DFT results

r²SCAN predicts that zircon-type O₄PTm (remark: the highest of several in any direction) has an ωLO(Γ) of 1194 cm⁻¹.